First-principles data

Task: estimate the DFT-r2SCAN result for LiNb(PO$_{4}$)$_{2}$ [C2/m].
Answer: electron band mass 1.80 m_e